First-principles data

Task: estimate the HSE06 result for the (110) surface of NiPS in P21/c (7.7 Å film) (remark: doubtful: it includes the strain energy of another functional's geometry).
Answer: surface formation energy 0.71 J m⁻²

Task: estimate the r2SCAN result for the (10-10) surface of PdSn in P63/mmc (7.1 Å film).
Answer: electron work function 4.34 eV